First-principles data

GGA-PBEsol run on HfSnO4 (P21/m), -1% biaxial strain in the (010) plane finished: distance from hafnium to the furthest atom in its first coordination sphere = 2.345 Å, strain perpendicular to the (010) plane = 0.797 %
PBE+D3(BJ) run on Hf₃ZrSe₅Te₃ (Pm), -4.5% biaxial strain in the (001) plane finished: distance from hafnium to the furthest atom in its first coordination sphere = 2.870 Å, strain perpendicular to the (001) plane = 2.149 %
GGA-PBE run on HfTiGe₂ (Pmma) finished: distance from hafnium to the furthest atom in its first coordination sphere = 2.702 Å
GGA-PBEsol run on SrHfNi₄Si₄ (C2/m), -1.5% biaxial strain in the (010) plane finished: distance from hafnium to the furthest atom in its first coordination sphere = 3.103 Å, strain perpendicular to the (010) plane = 1.281 %
GGA-PBE run on HfNbTi2O8 (Pmmm) finished: distance from hafnium to the furthest atom in its first coordination sphere = 2.074 Å
GGA-PBEsol run on ferroelectric orthorhombic HfO₂, +1% uniaxial strain along [100] finished: distance from hafnium to the furthest atom in its first coordination sphere = 2.231 Å, average transverse strain = -0.257 %
r²SCAN run on HfZr2TiN4 (C2/m), +1% uniaxial strain along [001] finished: distance from hafnium to the furthest atom in its first coordination sphere = 2.220 Å, average transverse strain = -0.264 %
GGA-PBEsol run on HfZrNbN₃ (Imm2), -2% uniaxial strain along [100] finished: distance from hafnium to the furthest atom in its first coordination sphere = 2.231 Å, average transverse strain = 0.595 %
GGA-PBEsol run on HfZr₃O₈ (Amm2), +0.5% uniaxial strain along [100] finished: distance from hafnium to the furthest atom in its first coordination sphere = 2.065 Å, average transverse strain = -0.174 %
GGA-PBEsol run on HfZr₂CN₂ (C2/m), +1% biaxial strain in the (001) plane finished: distance from hafnium to the furthest atom in its first coordination sphere = 2.310 Å, strain perpendicular to the (001) plane = -0.656 %
r²SCAN run on HfZrTa₂O₈ (Pm), -3% uniaxial strain along [100] finished: distance from hafnium to the furthest atom in its first coordination sphere = 2.209 Å, average transverse strain = 1.048 %
DFT-LDA run on Hf4SO7 (P1), -1% uniaxial strain along [010] finished: distance from hafnium to the furthest atom in its first coordination sphere = 2.414 Å, average transverse strain = 0.335 %
DFT-LDA run on Hf₂AlTiC₄ (Pmmm), +1% uniaxial strain along [100] finished: distance from hafnium to the furthest atom in its first coordination sphere = 2.252 Å, average transverse strain = -0.241 %
PBE+D3(BJ) run on HfGeTe₄ (Cmc2₁), -0.75% biaxial strain in the (010) plane finished: distance from hafnium to the furthest atom in its first coordination sphere = 3.005 Å, strain perpendicular to the (010) plane = 0.693 %
GGA-PBEsol run on HfZrSi2 (P21/c), +3% uniaxial strain along [001] finished: distance from hafnium to the furthest atom in its first coordination sphere = 2.888 Å, average transverse strain = -0.756 %
GGA-PBEsol run on HfSiO₄ (Fmmm), +2.4% biaxial strain in the (100) plane finished: distance from hafnium to the furthest atom in its first coordination sphere = 1.956 Å, strain perpendicular to the (100) plane = -2.549 %
GGA-PBE run on HfWO4 (Pc), -0.75% biaxial strain in the (100) plane finished: distance from hafnium to the furthest atom in its first coordination sphere = 2.578 Å, strain perpendicular to the (100) plane = 0.699 %
PBE+D3(BJ) run on HfSnS2Se2 (P2/m), +0.5% biaxial strain in the (100) plane finished: distance from hafnium to the furthest atom in its first coordination sphere = 2.725 Å, strain perpendicular to the (100) plane = -0.449 %
r²SCAN run on Hf₃ZrO₈ (P1), +0.75% biaxial strain in the (001) plane finished: distance from hafnium to the furthest atom in its first coordination sphere = 2.251 Å, strain perpendicular to the (001) plane = -0.491 %
PBE+D3(BJ) run on HfNBr (Pmmn), at 4 GPa finished: distance from hafnium to the furthest atom in its first coordination sphere = 2.119 Å, relative change in volume ΔV/V0 = -8.417 %
GGA-PBEsol run on BaSrHfZrO6 (Pmmm) finished: distance from hafnium to the furthest atom in its first coordination sphere = 2.071 Å
GGA-PBE run on HfTa₂NbC₄ (Cmmm) finished: distance from hafnium to the furthest atom in its first coordination sphere = 2.275 Å
GGA-PBEsol run on HfVO₄ (Pc), -1.5% biaxial strain in the (010) plane finished: distance from hafnium to the furthest atom in its first coordination sphere = 2.190 Å, strain perpendicular to the (010) plane = 1.730 %
GGA-PBE run on Sn₂HfGeN₄ (Cm), +0.75% uniaxial strain along [100] finished: distance from hafnium to the furthest atom in its first coordination sphere = 2.094 Å, average transverse strain = -0.166 %
r²SCAN run on HfSn3O8 (C222), -1.5% biaxial strain in the (001) plane finished: distance from hafnium to the furthest atom in its first coordination sphere = 2.098 Å, strain perpendicular to the (001) plane = 1.777 %
r²SCAN run on Hf₆ZrN₇ (C2/m), +0.8% biaxial strain in the (001) plane finished: distance from hafnium to the furthest atom in its first coordination sphere = 2.282 Å, strain perpendicular to the (001) plane = -0.546 %
GGA-PBEsol run on CaAl2HfO6 (Imm2), +2.4% uniaxial strain along [100] finished: distance from hafnium to the furthest atom in its first coordination sphere = 2.095 Å, average transverse strain = -0.457 %
GGA-PBE run on HfZr (Cmmm), at 4.5 GPa finished: distance from hafnium to the furthest atom in its first coordination sphere = 3.159 Å, relative change in volume ΔV/V0 = -4.282 %
GGA-PBE run on Hf₂TiRuN₄ (Pmmm) finished: distance from hafnium to the furthest atom in its first coordination sphere = 2.233 Å
r²SCAN run on Ti2HfMoC4 (C2/m), -2.4% uniaxial strain along [010] finished: distance from hafnium to the furthest atom in its first coordination sphere = 2.254 Å, average transverse strain = 0.539 %
GGA-PBEsol run on HfTiV₂O₈ (Pm), -2% biaxial strain in the (001) plane finished: distance from hafnium to the furthest atom in its first coordination sphere = 2.105 Å
r²SCAN run on Hf₂SnGeO₈ (Cmmm), +1.5% biaxial strain in the (010) plane finished: distance from hafnium to the furthest atom in its first coordination sphere = 2.084 Å